First-principles data

formula, case, method, remark, isotropic ²⁷Al hyperfine coupling a [MHz], axial ²⁷Al hyperfine coupling b (A∥ = a + 2b) [MHz]
2H-AlN, "defect pair of S replacing N and C replacing N, charge +1, spin 1/2, about Cs symmetry, nucleus: Al with 3 N at 1.85 to 1.86 Å and 1 S at 2.21 Å, 3.15 Å from the atom with the most spin", DD-PBE0 on HSE06 geometries, the isotropic part lacks core polarization, 6.14, 0.58